According to HSE06, oxygen vacancy near the a-SiO2/a-InGaZnO4 interface (a-SiO2 side, 1.6 Å from interface 1, local coordination 2 Si + 1 Zn) (remark: one site in one model; one charge is only metastable; this method missed its lab check) has a (+2/0) charge transition level above the VBM of amorphous InGaZnO4 of 3.17 eV, an EC − Et (+2/0, a-InGaZnO4) of -0.55 eV, a (+2/0) charge transition level above the VBM of amorphous SiO2 of 3.65 eV and an EC − Et (+2/0, a-SiO2) of 3.82 eV.
According to HSE06-D3(BJ)//r2SCAN+rVV10, the etch step (*Si)SiH2(OH) + HF(g) → *SiH + SiH2F(OH)(g) (HF breaking the last Si-Si back bond) on (111) surface of silicon with one H atop every top-layer Si atom (1.15 nm² slab cell) (remark: not checked against measurements) has an energy of adsorption before the reaction step (negative if bound) of -0.40 eV, a ΔE (separated reactants → separated products) of -1.01 eV, a reaction energy from the separated reactants to the adsorbed products, before desorption of -1.26 eV and an energy of the desorbed gaseous product relative to its adsorbed state of 0.25 eV.
According to LDA, SrTiO3 perovskite with 2 Y on Ti sites and 1 oxygen vacancy per 8 f.u. (lowest-energy config. found, stress = 0, SG P1, pseudocubic a ≤ b ≤ c, single domain, 0 K, const. strain) (remark: the same calculation in r2SCAN+rVV10 missed its lab check; the cell is polar, so this may be a frozen ferroelectric's response; omits the quantum motion that keeps real SrTiO3 non-polar) has a mean static relative permittivity of 33.6, a static dielectric tensor component εaa of 42.3, a static dielectric constant along b of 32.5 and a c-axis static κ of 26.1.
At the ωB97X-D3(BJ) level, the gas-phase reaction RuO4 + Si(OH)(OSiH3)3 → RuO3(OSi(OSiH3)3)(OH) (second reactant: a molecular model of a lone silanol; surface modeled: silica) shows a ΔS‡ (298 K, 1 bar, singlet path, vs. separated reactants) of -170.6 J/(mol K) and a ZPE(TS) − ΣZPE(isolated reactants) for the singlet path of -5.2 kJ mol⁻¹.